crystal & system & theory & remark & result \\
\hline
aqueous-phase oxidation by H$_2$O$_2$ of the Si-H bond in silicon modeled as a Si(SiH$_3$)$_3$-H cluster & single-step oxidation in 1 M etchant, 6 extra water molecules treated explicitly & ωB97M-V/SMD//B3LYP-D4 & this method missed its lab check & reactant complex (RC) electronic energy relative to infinitely separated reactants -21.7 kJ/mol; electronic energy of the transition state relative to the separated reactants (Si-O forms, H-O forms, Si-H breaks and O-O breaks) 97.8 kJ/mol; E$_{elec}$(PC) rel. to isolated reactants -435.6 kJ/mol \\
aqueous cleavage of the Si-H bond of SiH-H on an edge of a ten-atom cage cut from silicon and capped with H, as on a (100) face (a cluster model of silicon) by HF2⁻ with NH4⁺ & 1 M pre-complexed etchant, +3 explicit H2O, associative route & ωB97M-V/SMD//B3LYP-D4 & this method missed its lab check & reactant complex (RC) electronic energy relative to infinitely separated reactants -22.7 kJ/mol; electronic energy ΔE of transition state 1 (2 hydrogen transfers and Si–F bond formation) referenced to the free reactants 19.1 kJ/mol; electronic energy change on forming the intermediate adduct from the isolated reactants 1.7 kJ/mol; electronic energy of TS2 (Si–H bond cleavage and H transfer) relative to separated reactants 28.2 kJ/mol; E$_{elec}$(PC) rel. to isolated reactants -51.0 kJ/mol \\
aqueous cleavage of the Ge-Ge bond of GeH(GeH$_3$)$_2$-GeH$_3$ (a cluster model of germanium) by HF with H$_3$O⁺ & 3 additional explicit solvent waters, etchant standard state 1 mol/L, etchant pieces together from the start, dissociative & ωB97M-V/SMD//B3LYP-D4 & this method missed its lab check; a structure keeps a stray imaginary mode & reactant complex (RC) electronic energy relative to infinitely separated reactants -27.2 kJ/mol \\
aqueous cleavage of the Si-Si bond of SiH-Si at a corner of a ten-atom cage cut from silicon and capped with H, as on a (111) face (a cluster model of silicon) by HF with H3O⁺ & extra explicit H2O: 3, etchant: 1 mol/L, preassociated, pathway: direct, no adduct & ωB97M-V/SMD//B3LYP-D4 & this method missed its lab check & reactant complex (RC) electronic energy relative to infinitely separated reactants -23.0 kJ/mol; electronic energy of the transition state relative to the separated reactants (Si-F forms, Si-Si breaks and 3 H transfers) 96.6 kJ/mol; E$_{elec}$(PC) rel. to isolated reactants -75.3 kJ/mol \\